| Formula | System | Method | Remark | Vertical charge transition level (charge +2 to +1) above the valence-band maximum of 4H-SiC [eV] | Franck-Condon relaxation energy in charge state +1 after the vertical transition from +2 [eV] | Configuration-coordinate difference ΔQ between the +2 and +1 charge states [amu^½ Å] |
|---|---|---|---|---|---|---|
| an O vacancy near the interface of SiO2 on the polar faces of 4H-SiC | 0.9 Å into the amorphous SiO2 from interface 1, the Si face, (0001), of 4H-SiC against SiO2, at a site bonded to 2 Si | hybrid DFT (HSE06) | one site in one model; a metastable level; this method missed its lab check; includes rebonding | 2.07 | 1.13 | 7.8 |